[r²SCAN ΔSCF on r²SCAN+rVV10 geometries] β-Si3N4(0001) with 6.0 NH2 and 6.0 NH per nm², N atom (in AlCl2H5HfN3; bonded to H, Al and Hf; donating an H bond to N) of the adsorbed product of the step Hf-N-H* + AlCl3 → Hf-N-AlCl2* + HCl (earlier: HfCl4 binds at N-H and loses Cl as HCl, then NH3 replaces the grafted group's Cl with NH2, releasing HCl (three times)), coverage 0.67 per nm² (remark: its lab check passed, but had no case like this; the product may have lower forms): BE(N 1s) relative to E_vac of the surface prior to adsorption (single-line experimental calibration) = 399.65 eV, ΔBE(N 1s) vs. the substrate peak = -0.77 eV, initial-state contribution to the N 1s core-level shift relative to the substrate peak = -0.81 eV, screening component of the substrate-referenced nitrogen 1s binding-energy shift = 0.04 eV
[RPBE ΔSCF on r²SCAN+rVV10 geometries] Ru(0001) surface with a monolayer of hydrogen adsorbed at fcc hollow sites, N atom (in C11H24HfN3, which has no bond to the surface; bonded to 2 C and Hf; one of 2 alike) of reacted HfCp(NMe2)3 (turned into C11H24HfN3 (with H from the slab, with no bond to the surface)), adsorption density 0.99 nm⁻² (remark: its lab check passed, but had no case like this; other products may be lower; the hole is probably overscreened in this small cell; a charge-transfer final state, so the main line may lie higher): Fermi-referenced N 1s XPS binding energy calibrated to a single measured peak = 399.20 eV
[r²SCAN ΔSCF on r²SCAN+rVV10 geometries] aminated monoclinic HfO2(001), with 3.8 bridging NH2 and 3.8 bridging OH per nm², surface N atom (bonded to 2 H and Hf, and to C of the adsorbate; 1.2 Å above the adsorbate-free surface's top heavy atom) beside intact adsorbed acetic acid, coverage 0.95 per nm² (remark: its lab check passed, but had no case like this; the surface is metastable, as it has a lower form; at best metastable, as a reacted form is lower; a bond of the surface opens): BE(N 1s) relative to E_vac of the surface prior to adsorption (single-line experimental calibration) = 404.53 eV
[HSE06 ΔSCF on r²SCAN+rVV10 geometries] a-SiO2 (4.1 OH/nm²), N atom (in C6H20AlN3; bonded to 2 C and Al) of reacted Al(NMe2)3 (turned into C6H20AlN3 (with H2 from the slab, on O)), adsorption density 0.69 nm⁻² (remark: its lab check passed, but had no case like this; one small patch, and a learned potential made the glass; the surface is metastable, as it has a lower form; other products may be lower): BE(N 1s) relative to E_vac of the surface prior to adsorption (single-line experimental calibration) = 403.68 eV
[PBEsol ΔSCF on r²SCAN+rVV10 geometries] bare, distorted (100) surface of cubic TaN, surface N atom (bonded to 4 Ta, and to Al of the adsorbate; 0.3 Å above the adsorbate-free surface's top heavy atom) beside intact adsorbed AlCl3, adsorption density 0.65 nm⁻² (remark: its lab check passed, but had no case like this; the thin slab distorts; the surface is metastable, as it has a lower form; the slab is probably too thin, so it may be 0.4 eV off): Fermi-referenced N 1s XPS binding energy calibrated to a single measured peak = 397.94 eV, ΔBE(N 1s) vs. the substrate peak = -0.70 eV
[PBEsol ΔSCF on r²SCAN+rVV10 geometries] amorphous InGaZnO4 with 6.9 OH per nm², N atom (in C11H24N3Zr; bonded to 2 C and Zr) of reacted ZrCp(NMe2)3 (turned into C11H24N3Zr (with H from the slab, on Ga and O)), coverage 0.86 per nm² (remark: its lab check passed, but had no case like this; one small patch, and a learned potential made the glass; the surface is metastable, as it has a lower form; other products may be lower): BE(N 1s) relative to E_vac of the surface prior to adsorption (single-line experimental calibration) = 403.52 eV
[PBEsol ΔSCF on r²SCAN+rVV10 geometries] bare Mo(110), N atom (in C2H6N; bonded to 2 C, and to 2 Mo of the surface) of the adsorbed product of the step Ti(NMe2)4 → Ti(NMe2)3* + NMe2*, coverage 0.89 per nm² (remark: its lab check passed, but had no case like this; the product may have lower forms): Fermi-referenced N 1s XPS binding energy calibrated to a single measured peak = 398.68 eV
[PBEsol ΔSCF on r²SCAN+rVV10 geometries] hydroxylated monoclinic ZrO2 (-111) facet with 4.5 μ-OH groups per nm², N atom (in C12H33HfN4; bonded to 2 C and Hf; one of 2 alike) of reacted Hf(NEtMe)4 (turned into C12H33HfN4 (with H from the slab, on O and Zr)), adsorption density 0.75 nm⁻² (remark: its lab check passed, but had no case like this; other products may be lower): BE(N 1s) relative to E_vac of the surface prior to adsorption (single-line experimental calibration) = 402.42 eV
[r²SCAN ΔSCF on r²SCAN+rVV10 geometries] bare Rh(111), N atom (in C2H6N; bonded to 2 C, and to 2 Rh of the surface) of the adsorbed product of the step Hf(NMe2)4 → Hf(NMe2)3* + NMe2*, coverage 1.01 per nm² (remark: its lab check passed, but had no case like this; the product may have lower forms): Fermi-referenced N 1s XPS binding energy calibrated to a single measured peak = 398.43 eV
[PBEsol ΔSCF on r²SCAN+rVV10 geometries] gaseous (tert-butylimido)tris(diethylamido)niobium (Nb(NtBu)(NEt2)3), N atom (bonded to C and Nb), single molecule in vacuum (remark: its lab check passed, but lacked some of these elements): N 1s binding energy (referenced to the vacuum level, calibrated to one measured line) = 401.84 eV, shift in N 1s core ionisation energy relative to nitrogen attached to 3 H in NH3 gas = -3.68 eV
[r²SCAN ΔSCF on r²SCAN+rVV10 geometries] GaN(0001), with H on three in four of the top Ga atoms, surface N atom (bonded to 4 Ga; 0.8 Å below the surface's top heavy atom; N-Ga 1.91 to 1.96 Å; one of 3 alike) (remark: its lab check passed, but had no case like this; the slab has an unscreened polarization field): N 1s binding energy (referenced to the vacuum level, calibrated to one measured line) = 402.44 eV, screening component of the substrate-referenced nitrogen 1s binding-energy shift = 0.11 eV
[RPBE ΔSCF on r²SCAN+rVV10 geometries] pristine cobalt (0001) substrate, N atom (in H5NSi3; bonded to 3 Si, and to Co of the surface) of reacted trisilylamine (split into H8NSi3 (on Co) and H (on Co)), adsorption density 1.19 nm⁻² (remark: its lab check passed, but had no case like this; other products may be lower): Fermi-referenced N 1s XPS binding energy calibrated to a single measured peak = 397.24 eV